Simulation summary

Measurements on AgTlTe (Pnma) find a formation enthalpy of -62.8 kJ/mol (298 K, EMF). With WC, we obtain for orthorhombic AgTlTe (Cmcm) (remark: doubtful: it includes the strain energy of another functional's geometry) a formation enthalpy of -0.1 eV per atom.